With GGA-PBE, we obtain for B1 Ga2 N4 Y1 (space group Pm) (on the lattice of ScGa2BN4) a theoretical E_gap of 1.09 eV.

Calculations on Y2Ni8GaAl (space group Cmmm) with optB88-vdW yield a theoretical E_gap of 0.00 eV.

Calculations on Ga8 S1 Se7 (space group P3m1) (-3.6% biaxial strain in the (0001) plane, other dimensions held) with HSE06@PBE yield a theoretical E_gap of 1.85 eV.

Calculations on β-MgCl₂ (+1% biaxial strain in the (0001) plane) with GW (G0W0 from PBE) yield a theoretical E_gap of 7.98 eV. Experiment gives unstrained MgCl2 (R-3m) a band gap of 9.2 eV.

With r2SCAN meta-GGA, we obtain for Ag3 Sn2 Zn3 (space group Pm) (+0.5% biaxial strain in the (010) plane) a theoretical E_gap of 0.00 eV.

With r2SCAN meta-GGA, we obtain for monoclinic Ga₂S₃ (space group Cc) a theoretical E_gap of 2.33 eV. As measured, it has a band gap of 3.2 eV.

Calculations on KNaLi2Se2 (space group P4mm) with GGA-PBE yield a theoretical E_gap of 2.15 eV.

With HSE06@PBE, we obtain for As1 Ge2 Sb1 Te5 (space group P3m1) (-1.5% biaxial strain in the (0001) plane) a theoretical E_gap of 0.31 eV.

Calculations on Al1 In2 N3 (space group P3̄m1) with DFT-LDA yield a theoretical E_gap of 0.94 eV.

Calculations on Ag1 Mo3 (space group Pm3̄m) (on the lattice of Mo3Ni) with r2SCAN meta-GGA yield a theoretical E_gap of 0.00 eV.

With r2SCAN meta-GGA, we obtain for Al1 B1 N6 Sc4 (space group P3m1) a theoretical E_gap of 2.18 eV.

Calculations on Pb8Se7Te (space group C2/m) with HSEsol yield a theoretical E_gap of 0.71 eV.

Calculations on Li1 Na1 Nb1 O6 Ta1 (space group R3) with GGA-PBE yield a theoretical E_gap of 3.19 eV.

With PBE0@PBE, we obtain for Ge1 Si6 Sn1 (space group P4̄2m) a theoretical E_gap of 1.26 eV.

With WC, we obtain for F6 K1 Sb1 (space group P4₂/mcm) (at 5 GPa) a theoretical E_gap of 4.54 eV.

With PBE+D3(BJ), we obtain for MgGa2O4 (space group R3m) a theoretical E_gap of 2.31 eV.

With GGA-PBE, we obtain for Ca1 H4 Zn1 (space group Cmmm) a theoretical E_gap of 0.00 eV.

With SCAN, we obtain for CuPt-ordered Ga2PAs (space group R3m) (on the lattice of Al2PAs) a theoretical E_gap of 1.14 eV. Measurements on unstrained GaP0.5As0.5 (alloy, F-43m) find a band gap of 2.05 eV.

With PBE0, we obtain for CuAu-ordered InGaP₂ a theoretical E_gap of 2.26 eV. As measured, Ga0.5In0.5P (alloy, F-43m) has a band gap of 1.98 eV.

With HSEsol, we obtain for O6 Pb2 Sc1 Ta1 (space group Pmm2) (-2% uniaxial strain along [001]) a theoretical E_gap of 3.64 eV.

With PBE0@PBE, we obtain for Cd1 O6 Sn2 Zn1 (space group R3) a theoretical E_gap of 3.38 eV.

With r2SCAN meta-GGA, we obtain for Ag2 S1 (space group Cmcm) (started as Cmc21) a theoretical E_gap of 1.56 eV. When Ag2 S1 (α, acanthite, P21/c) is measured, the band gap is 0.9 eV (300 K, direct).

With HSE06@PBE, we obtain for Ge1 N8 Si5 (space group Pm) (+1.6% biaxial strain in the (001) plane) a theoretical E_gap of 5.30 eV.

Calculations on cubic BaTiO₃ (space group Pm3̄m) (-0.5% uniaxial strain along [110]) with PBE0 yield a theoretical E_gap of 3.87 eV. As measured, unstrained BaTiO3 (Pm-3m) has a band gap of 3.41 eV (thermal gap from high-temperature equilibrium conductivity (above 600 C), conductivity minimum vs PO2).